Simulation summary

reaction Rh(Cp)* + O* → Rh* + cyclo[CH(O)CHCHCHCH]* on Rh(111); RPBE//rev-vdW-DF2 (remark: this method puts whole depositions too far uphill); ΔEr (each adsorbed species calculated separately) 1.64 eV